compound	symmetry	method	result
GdPt3	Pm-3m	r2SCAN meta-GGA	magnitude of the Gd spin magnetic moment with spin-orbit coupling 6.97 μB
K2SrNp2O7	I4/mmm	r2SCAN meta-GGA	magnitude of the Np spin magnetic moment with spin-orbit coupling 1.61 μB